Q: What does CCSD(T)//ωB97X-D3(BJ) give for the gas-phase addition MoO2Cl2 + SiH3N(CH3)2 → MoO(N(CH3)2)(SiH3O)Cl2 (remark: not checked against measurements)?
A: The Δ_rH(298 K) is -81.9 kJ mol⁻¹.

Q: What does ωB97M-V//ωB97X-D3(BJ) give for the gas-phase reaction NiCl2 + CH3SH → Ni(CH3S)Cl + HCl (remark: this method missed its lab check on transition metals' reaction enthalpies)?
A: The Δ_rH(298 K) is 37.5 kJ mol⁻¹, the reaction Gibbs energy Δ_rG at 100 °C and 1 bar is 34.2 kJ mol⁻¹, the reaction Gibbs energy Δ_rG at 200 °C and 1 bar is 33.7 kJ mol⁻¹, the reaction Gibbs energy Δ_rG at 300 °C and 1 bar is 33.3 kJ mol⁻¹ and the reaction Gibbs energy Δ_rG at 400 °C and 1 bar is 32.9 kJ mol⁻¹.

Task: estimate the PW6B95-D3(BJ)//ωB97X-D3(BJ) result for the gas-phase oxidative addition Rh(EtCp)(CO) + HF → RhH(EtCp)F(CO) (remark: the same calculation in ωB97M-V missed its lab check on transition metals' reaction enthalpies).
Answer: Δ_rH(298 K) -69.2 kJ mol⁻¹

Task: estimate the PBE0-D3(BJ)//ωB97X-D3(BJ) result for the gas-phase reaction between NbF5 and GeH3 yielding NbF4 and GeH3F by abstraction (remark: the same calculation in ωB97M-V missed its lab check on transition metals' reaction enthalpies).
Answer: Δ_rH(298 K) -11.9 kJ mol⁻¹

Task: estimate the PW6B95-D3(BJ)//ωB97X-D3(BJ) result for gas-phase ligand exchange between TaHCl4 and BH3 to form TaH2Cl3 and BH2Cl (remark: not checked against measurements).
Answer: Δ_rH(298 K) 45.7 kJ mol⁻¹

Q: What does r2SCAN-D4//ωB97X-D3(BJ) give for the gas-phase reaction Mo(cyclo[CH2CHCHCHCHCHCH])(CO)2 + Si(NH2)(OSiH3)3 → MoH(NHSi(OSiH3)3)(cyclo[CH2CHCHCHCHCHCH])(CO)2 (second reactant: a molecular model of an amino group on oxide; surface modeled: silicon oxynitride) (remark: not checked against measurements; a species has a lower, rearranged form; the path may end in a higher isomer of the product)?
A: The Δ_rH(298 K) is -57.0 kJ mol⁻¹.

Q: What does PBE0-D3(BJ)//ωB97X-D3(BJ) give for the gas-phase oxygen transfer Ir(Me-amd)(CO)2 + N2O → IrO(Me-amd)(CO)2 + N2 (Me-amd: N,N'-dimethylacetamidinate) (remark: the same calculation in ωB97M-V missed its lab check on transition metals' reaction enthalpies)?
A: The Δ_rH(298 K) is 14.0 kJ mol⁻¹.

Q: What does r2SCAN-D4//ωB97X-D3(BJ) give for gas-phase ligand exchange between CrO2Cl2 and SiH2Cl2 to form CrH(O)2Cl and SiHCl3 (remark: not checked against measurements; a species has a lower, rearranged form)?
A: The Δ_rH(298 K) is 13.5 kJ mol⁻¹.